Calculated properties

PBEsol+DMFT gives a Mn<sub>Sb</sub><sup>0</sup> center in CrMnRuSb [F-43m, no. 216] (32-atom cell) a maximum long-time d-shell magnetic moment in the paramagnetic phase of 3.918 Bohr magnetons and a largest unscreened (instantaneous) d-shell local moment of 4.025 Bohr magnetons.